First-principles data

Q: What does optB88-vdW//r2SCAN+rVV10 give for a full inhibitor layer of butanoic acid (bound by nPrCOOH → C4H7O* + O* + ½ H2) on clean (110) facet of W (1.48 nm² cell, 4.0 molecules per nm²) (remark: r2SCAN+rVV10 missed its lab check on layers' densities and losses; the first product reacted further)?
A: The mean per-molecule reaction energy (ΔE) is -3.49 eV and the reaction energy for re-adsorption of the most weakly bound molecule is -2.65 eV.

Task: estimate the optB88-vdW//r2SCAN+rVV10 result for a full inhibitor layer of acetic acid (bound by AcOH + H* → C2H3O2* + H2) on H-terminated Si(100)-(2×1), one H per surface dimer atom (1.18 nm² cell, 6.8 molecules per nm²) (remark: r2SCAN+rVV10 missed its lab check on layers' densities and losses; this layer may not form).
Answer: mean per-molecule reaction energy (ΔE) -0.88 eV and reaction energy for re-adsorption of the most weakly bound molecule -0.89 eV

Q: What does r2SCAN+rVV10 give for a full inhibitor layer of hexamethyldisilazane (bound by SiMe3(NHSiMe3) + H* → SiC3H9* + SiC3H11N) on amorphous HfO2 with 6.7 OH per nm² (1.19 nm² cell, 2.5 molecules per nm²) (remark: this method missed its lab check on layers' densities and losses; one patch of a glass that a learned potential made; this layer may not form)?
A: The mean per-molecule reaction energy (ΔE) is -0.75 eV and the reaction energy for re-adsorption of the most weakly bound molecule is -0.59 eV.

Q: What does optB88-vdW//r2SCAN+rVV10 give for a full inhibitor layer of benzenethiol (bound by PhSH → C6H5S* + ½ H2) on bare TiN(100) slab (1.78 nm² cell, 2.8 molecules per nm²) (remark: r2SCAN+rVV10 missed its lab check on layers' densities and losses)?
A: The mean per-molecule reaction energy (ΔE) is -1.93 eV and the reaction energy for re-adsorption of the most weakly bound molecule is -1.52 eV.

Q: What does RPBE//r2SCAN+rVV10 give for a full inhibitor layer of ethanol (bound by EtOH → C2H5O* + ½ H2) on bare Mo(110) (1.54 nm² cell, 5.9 molecules per nm²) (remark: r2SCAN+rVV10 missed its lab check on layers' densities and losses)?
A: The mean per-molecule reaction energy (ΔE) is -0.47 eV and the reaction energy for re-adsorption of the most weakly bound molecule is 0.50 eV.

Task: estimate the optB88-vdW//r2SCAN+rVV10 result for a full inhibitor layer of 2,2,6,6-tetramethyl-3,5-heptanedione (enol) (bound by Hthd + OH* → C11H19O2* + H2O) on amorphous Al₂O₃ surface with an OH density of 7.2 nm⁻² (1.11 nm² cell, 1.8 molecules per nm²) (remark: r2SCAN+rVV10 missed its lab check on layers' densities and losses; one patch of a glass that a learned potential made; the slab has a lower form).
Answer: mean per-molecule reaction energy (ΔE) -1.12 eV and reaction energy for re-adsorption of the most weakly bound molecule -1.16 eV

Q: What does rev-vdW-DF2//r2SCAN+rVV10 give for a full inhibitor layer of dichlorodimethylsilane (bound by SiMe2Cl2 → SiC2H5Cl2* + ½ H2) on clean (0001) facet of Ru (1.57 nm² cell, 2.5 molecules per nm²) (remark: r2SCAN+rVV10 missed its lab check on layers' densities and losses; a denser layer of further products may form; a molecule has in effect broken)?
A: The mean per-molecule reaction energy (ΔE) is -0.74 eV and the reaction energy for re-adsorption of the most weakly bound molecule is -0.55 eV.

Q: What does ωB97M-V//r2SCAN+rVV10 give for a full inhibitor layer of 1-hexene (bound by BuCHCH2 + H* → C6H13*) on amorphous SiO₂ surface with an OH density of 4.1 nm⁻² (1.45 nm² cell, 3.4 molecules per nm²) (remark: r2SCAN+rVV10 missed its lab check on layers' densities and losses; one patch of a glass that a learned potential made; the slab has a lower form; this layer may not form)?
A: The mean per-molecule reaction energy (ΔE) is -1.12 eV and the reaction energy for re-adsorption of the most weakly bound molecule is -1.15 eV.

Q: What does HSE06-D3(BJ)//r2SCAN+rVV10 give for a full inhibitor layer of 3-hexyne (bound by hexyne + H* → C6H11*) on hydroxylated monoclinic ZrO2(-111), with 4.5 bridging OH per nm² (1.33 nm² cell, 3.0 molecules per nm²) (remark: r2SCAN+rVV10 missed its lab check on layers' densities and losses; sensitive to the site; this layer may not form)?
A: The mean per-molecule reaction energy (ΔE) is -2.07 eV and the reaction energy for re-adsorption of the most weakly bound molecule is -2.08 eV.

Q: What does RPBE//r2SCAN+rVV10 give for a full inhibitor layer of pivalic acid (bound by tBuCOOH → C5H9O2* + ½ H2) on clean (111) facet of Cu (1.48 nm² cell, 3.4 molecules per nm²) (remark: r2SCAN+rVV10 missed its lab check on layers' densities and losses)?
A: The mean per-molecule reaction energy (ΔE) is 0.67 eV and the reaction energy for re-adsorption of the most weakly bound molecule is 1.40 eV.

Q: What does rev-vdW-DF2//r2SCAN+rVV10 give for a full inhibitor layer of iodoethane (bound by EtI + H* → C2H5* + HI) on amorphous Si₃N₄ with 4.3 NH₂ and 4.3 NH per 100 Å² of surface (1.16 nm² cell, 5.2 molecules per nm²) (remark: r2SCAN+rVV10 missed its lab check on layers' densities and losses; one patch of a glass that a learned potential made; the full layer is unfavourable at 200 °C and 100 Pa; the slab has a lower form; this layer may not form)?
A: The mean per-molecule reaction energy (ΔE) is 0.22 eV and the reaction energy for re-adsorption of the most weakly bound molecule is 0.46 eV.

Q: What does r2SCAN+rVV10 give for a full inhibitor layer of (dimethylamino)trimethylsilane (bound by SiMe3(NMe2) + H* → SiC3H9* + C2H7N) on amorphous Ta₂O₅ surface with an OH density of 4.7 nm⁻² (1.27 nm² cell, 3.9 molecules per nm²) (remark: this method missed its lab check on layers' densities and losses; one patch of a glass that a learned potential made; the slab has a lower form)?
A: The mean per-molecule reaction energy (ΔE) is -1.03 eV and the reaction energy for re-adsorption of the most weakly bound molecule is -0.77 eV.

Q: What does optB88-vdW//r2SCAN+rVV10 give for a full inhibitor layer of butanal (bound by butanal → C4H7O* + ½ H2) on bare Pt(111) (1.67 nm² cell, 5.4 molecules per nm²) (remark: r2SCAN+rVV10 missed its lab check on layers' densities and losses)?
A: The mean per-molecule reaction energy (ΔE) is -1.16 eV and the reaction energy for re-adsorption of the most weakly bound molecule is -0.82 eV.

Q: What does HSE06-D3(BJ)//r2SCAN+rVV10 give for a full inhibitor layer of butylphosphonic acid (bound by BuPO3H2 + OH* → PC4H10O3* + H2O) on Cu2O(100) with 5.6 bridging OH per nm² (a model of copper's native oxide) (1.43 nm² cell, 5.6 molecules per nm²) (remark: r2SCAN+rVV10 missed its lab check on layers' densities and losses)?
A: The mean per-molecule reaction energy (ΔE) is -1.27 eV and the reaction energy for re-adsorption of the most weakly bound molecule is -1.28 eV.